First-principles data

## P63/mmc V2AlC(0001) on P-3m1 La2O3(0001)
r2SCAN+rVV10 with HSE06 band edges results
remark: this method failed a lab check: a barrier's change between two metals on one substrate
n-type Schottky barrier height: 0.81 eV
p-type Schottky barrier height: 4.46 eV

## ScNiBi(100) contacted by WC(10-10)
r2SCAN+rVV10 with HSE06 band edges results
remark: this method failed a lab check: a barrier's change between two metals on one substrate
n-type Schottky barrier height: 0.38 eV
p-type Schottky barrier height: -0.17 eV

## Ca2ZnN2(001) contacted by TiSi(210)
r2SCAN+rVV10 with HSE06 band edges results
remark: this method failed a lab check: a barrier's change between two metals on one substrate
n-type Schottky barrier height: 0.24 eV
p-type Schottky barrier height: 1.35 eV

## W deposited on AlGaN2(0001)
r2SCAN with HSE06 band edges results
remark: this method failed its lab check
n-type Schottky barrier height: 1.96 eV
p-type Schottky barrier height: 2.23 eV

## Ni(001)–SnO2(110) (rutile type) interface
r2SCAN+rVV10 with HSE06 band edges results
n-type Schottky barrier height: -0.02 eV

## Cr(110)–In2O3(110) (bixbyite structure) interface
r2SCAN+rVV10 with HSE06 band edges results
n-type Schottky barrier height: -0.60 eV

## Pd2B deposited on GaP(100)
r2SCAN with HSE06 band edges results
remark: this method failed its lab check
n-type Schottky barrier height: 1.28 eV
p-type Schottky barrier height: 0.95 eV

## Ni3Si deposited on diamond(100)
r2SCAN with HSE06 band edges results
remark: this method failed its lab check
n-type Schottky barrier height: 4.44 eV
p-type Schottky barrier height: 0.86 eV

## Gd5Si3 deposited on Si(100)
r2SCAN with HSE06 band edges results
remark: this method failed its lab check; 4f levels left out
n-type Schottky barrier height: 0.16 eV
p-type Schottky barrier height: 0.96 eV

## germanium replacing silicon at the interface between Ti5Si3(10-11) and Si(001), at a coverage of 1.69 × 10¹⁴ atoms cm⁻²
r2SCAN meta-GGA results
remark: an idealized interface; this method failed its lab check
electron injection barrier at the contact: 0.10 eV
p-type Schottky barrier height: 0.68 eV

## ZrN deposited on CdS(0001)
r2SCAN with HSE06 band edges results
remark: this method failed a lab check: a barrier's change between two contacts on one III–V crystal; this method failed a lab check: a barrier's change between two nitrides or other such compounds on Si or Ge
n-type Schottky barrier height: 0.27 eV
p-type Schottky barrier height: 1.89 eV

## YF3(010) contacted by WSi2(101)
r2SCAN+rVV10 with HSE06 band edges results
remark: this method failed a lab check: a barrier's change between two metals on one substrate
n-type Schottky barrier height: 4.15 eV
p-type Schottky barrier height: 6.16 eV

## Sb deposited on GaP(110)
r2SCAN with HSE06 band edges results
remark: this method failed a lab check: a barrier's change between two contacts on one III–V crystal; this method failed a lab check: a barrier's change between two nitrides or other such compounds on Si or Ge
n-type Schottky barrier height: 1.13 eV
p-type Schottky barrier height: 1.11 eV

## GdSi deposited on Si(110), with P segregated at the interface
r2SCAN with HSE06 band edges results
remark: this method failed its lab check; 4f levels left out
n-type Schottky barrier height: 0.47 eV
p-type Schottky barrier height: 0.65 eV

## Re(0001)–ZrO2-ended BaZrO3(001) (cubic perovskite type) interface
r2SCAN+rVV10 with HSE06 band edges results
n-type Schottky barrier height: 1.54 eV

## KN3(112) contacted by PtSb(10-10)
r2SCAN+rVV10 with HSE06 band edges results
remark: this method failed a lab check: a barrier's change between two metals on one substrate
n-type Schottky barrier height: 4.36 eV
p-type Schottky barrier height: 1.16 eV

## Ni2Si deposited on ZnO(000-1)
r2SCAN with HSE06 band edges results
remark: this method failed its lab check
n-type Schottky barrier height: 0.29 eV
p-type Schottky barrier height: 2.21 eV

## CrN(100) contacted by Li(110)
r2SCAN+rVV10 with HSE06 band edges results
remark: this method failed a lab check: a barrier's change between two metals on one substrate
n-type Schottky barrier height: 0.63 eV
p-type Schottky barrier height: 0.99 eV

## Sc3RuC4 deposited on AlN(000-1)
r2SCAN with HSE06 band edges results
remark: this method failed its lab check
n-type Schottky barrier height: 1.76 eV
p-type Schottky barrier height: 3.84 eV

## Ni(001)–NaF(001) (rock salt type) interface
r2SCAN+rVV10 with HSE06 band edges results
n-type Schottky barrier height: 3.42 eV

## NbRuSb(100) contacted by tetragonal YSi2(001)
r2SCAN+rVV10 with HSE06 band edges results
remark: this method failed a lab check: a barrier's change between two metals on one substrate
n-type Schottky barrier height: 0.19 eV
p-type Schottky barrier height: 0.80 eV

## Os(0001)–Li-ended LiAlO2(101) (γ-LiAlO2 type) interface
r2SCAN+rVV10 with HSE06 band edges results
n-type Schottky barrier height: 3.09 eV

## Ti3Ga on BeTe(001)
r2SCAN with HSE06 band edges results
remark: this method failed its lab check
n-type Schottky barrier height: 1.75 eV
p-type Schottky barrier height: 0.66 eV

## La2Hf2O7(110) contacted by VIr3(110)
r2SCAN+rVV10 with HSE06 band edges results
remark: this method failed a lab check: a barrier's change between two metals on one substrate
n-type Schottky barrier height: 2.18 eV
p-type Schottky barrier height: 3.72 eV

## Pa-3 CuS2(100) on P4/nmm BaHBr(001)
r2SCAN+rVV10 with HSE06 band edges results
remark: this method failed a lab check: a barrier's change between two metals on one substrate
n-type Schottky barrier height: 3.16 eV
p-type Schottky barrier height: 0.92 eV

## R-3m PdCoO2(0001) on R-3m YOF(0001)
r2SCAN+rVV10 with HSE06 band edges results
remark: this method failed a lab check: a barrier's change between two metals on one substrate
n-type Schottky barrier height: 2.81 eV
p-type Schottky barrier height: 3.85 eV

## SrMg2N2(10-11) contacted by ScAl3(100)
r2SCAN+rVV10 with HSE06 band edges results
remark: this method failed a lab check: a barrier's change between two metals on one substrate
n-type Schottky barrier height: 1.79 eV
p-type Schottky barrier height: 1.15 eV

## SrZrN2(10-14) contacted by Ag3Sn(100)
r2SCAN+rVV10 with HSE06 band edges results
remark: this method failed a lab check: a barrier's change between two metals on one substrate
n-type Schottky barrier height: 0.29 eV
p-type Schottky barrier height: 0.86 eV

## WB2 deposited on Ge(110)
r2SCAN with HSE06 band edges results
remark: this method failed its lab check
n-type Schottky barrier height: 0.57 eV
p-type Schottky barrier height: 0.08 eV

## Sb2Se3(100) contacted by Rh(111)
r2SCAN+rVV10 with HSE06 band edges results
remark: this method failed a lab check: a barrier's change between two metals on one substrate
n-type Schottky barrier height: 0.96 eV
p-type Schottky barrier height: 0.38 eV

## P in place of Si at the interface of NiSi(212) on Si(001), 1.69×10¹⁴ per cm²
HSE06 hybrid DFT results
remark: a nearly equal site gives another shift; an idealized interface; the same calculation in r2SCAN failed its lab check
electron injection barrier at the contact: 0.57 eV
p-type Schottky barrier height: 0.58 eV

## KNdS2(0001) contacted by Cu3Ge(001)
r2SCAN+rVV10 with HSE06 band edges results
remark: this method failed a lab check: a barrier's change between two metals on one substrate; 4f levels left out
n-type Schottky barrier height: 2.78 eV
p-type Schottky barrier height: 0.29 eV